Computed values

Task: estimate the r²SCAN result for S substituting for Al at the Σ3 (111)[1-10] symmetric tilt grain boundary in CsCl-type RhAl (substituting on the most open Al site, one solute atom per 0.61 nm²) (remark: not checked against measurements).
Answer: segregation energy relative to a substitutional site in bulk RhAl (negative = favorable segregation) -2.14 eV